Simulation summary

In6Si5 in R-3c / DFT-HSE06 / computed bandgap: 0.45 eV
monoclinic Au4 K4 S1 Se3 in Pm, no. 6 / HSE12 / computed bandgap: 3.16 eV
Sr8CoIrAu2 in I4/mmm / DFT-PBEsol / computed bandgap: 0.00 eV
hexagonal Ag1 Ca1 P1 in P6_3/mmc, no. 194 / r²SCANh / computed bandgap: 0.92 eV
tetragonal ordered In0.4Al0.6As in I-4m2, no. 119 / DFT-HSE06 / computed bandgap: 1.73 eV
rhombohedral Cu1 N1 O3 in R-3c, no. 167 / mTASK / computed bandgap: 0.93 eV
monoclinic Hg2 Mg2 Se3 Te1 in Cm, no. 8 / optB86b-vdW / computed bandgap: 0.31 eV
monoclinic F1 H4 Li5 in C2/m, no. 12 / r²SCANh / computed bandgap: 5.37 eV
orthorhombic Au2 Ga1 Ni1 in Pmmm, no. 47 / DFT-HSE06 / computed bandgap: 0.00 eV
monoclinic C1 Ge3 Si6 in Cm, no. 8, +3% strain along the [001] axis, no transverse cell relaxation / WC / computed bandgap: 0.00 eV
trigonal Ge1 Li1 P1 in P3m1, no. 156 / QSGW / computed bandgap: 1.15 eV
monoclinic Al2 As3 B2 P1 in Cm, no. 8 / N12-SX / computed bandgap: 1.21 eV
rhombohedral Bi1 La6 S12 in R-3, no. 148 / HISS / computed bandgap: 0.00 eV
tetragonal Nb1 W3 in P4_2/mmc, no. 131 / DFT-HSE06 / computed bandgap: 0.00 eV
tetragonal Cs2 H4 Pb1 in I4/mmm, no. 139 / revTPSS / computed bandgap: 0.50 eV
BeGa2Te3Se in P1 / OFR2 / computed bandgap: 1.15 eV